MS-B86bl predicts that the (110) surface of Ca2GaSi [Amm2] (8.9 Å film) has a DOS within ~0.2 eV of E_F of 0.503 states/eV per atom.
r²SCAN gives AgInGa2 [P4/mmm] a DOS within ~0.4 eV of E_F of 0.353 states/eV per atom.